Cu3 Pd1 [I4/mmm] by r²SCAN => resistivity times mean free path along worst axis 9.35 ×10⁻¹⁶ Ω m²
La5 Ru1 Zn2 [Pbam] by r²SCAN => resistivity times mean free path along worst axis 39.9 ×10⁻¹⁶ Ω m²
Al3 Nb1 Ti3 [P6$_{3}$/m] by r²SCAN => resistivity times mean free path along worst axis 35.0 ×10⁻¹⁶ Ω m²
Ba2NiAs3 [Fmmm] by r2SCAN+rVV10 => resistivity times mean free path along worst axis 108 ×10⁻¹⁶ Ω m²
NbW5 [Cmmm] by r²SCAN => resistivity times mean free path along worst axis 10.6 ×10⁻¹⁶ Ω m²
Co1 Hf2 Zn1 [P4/mmm] by r²SCAN => resistivity times mean free path along worst axis 19.7 ×10⁻¹⁶ Ω m²
Fe6NiGe [C2/m] by r²SCAN => resistivity times mean free path along worst axis 12.6 ×10⁻¹⁶ Ω m², spin polarisation of current 82 %
Ag4 Mg6 Y1 [P$\bar{6}$m2] by r²SCAN => resistivity times mean free path along worst axis 16.4 ×10⁻¹⁶ Ω m²
Fe2 Ni1 U1 [P4/mmm] by r²SCAN => resistivity times mean free path along worst axis 12.6 ×10⁻¹⁶ Ω m², spin polarisation of current -10 %
ordered Zr$_{0.5}$Ti$_{0.5}$Nb [P4mm] by r²SCAN => resistivity times mean free path along worst axis 11.5 ×10⁻¹⁶ Ω m²
Pd5InS [P4/mmm] by r²SCAN => resistivity times mean free path along worst axis 20.5 ×10⁻¹⁶ Ω m²
Sb3 Sc10 Sn3 [P$\bar{6}$2m] by r²SCAN => resistivity times mean free path along worst axis 29.3 ×10⁻¹⁶ Ω m²
Rh2 Sc2 Zr3 [C2/m] by r²SCAN => resistivity times mean free path along worst axis 23.7 ×10⁻¹⁶ Ω m²
Pt6 Si5 [P2$_{1}$/m] by r²SCAN => resistivity times mean free path along worst axis 116 ×10⁻¹⁶ Ω m²
Y3ScGe2C [Immm] by r²SCAN => resistivity times mean free path along worst axis 174 ×10⁻¹⁶ Ω m²
Co1 Sc4 Zr1 [P4/mmm] by r²SCAN => resistivity times mean free path along worst axis 22.3 ×10⁻¹⁶ Ω m², spin polarisation of current 22 %